Computed values

compound & space group & case & functional & remark & E$_{vac}$ − E$_{CBM}$ [eV] & lab value \\
\hline
3R-MoS2 & R3m & sheet, 3 layers & HSE06@PBE & doubtful & 3.82 & MoS2 (P63/mmc): electron affinity 4 eV \\
AlBN$_2$(11-20) surface & P3m1, #156 & 5.7 Å film & HSEsol & - & 2.36 & - \\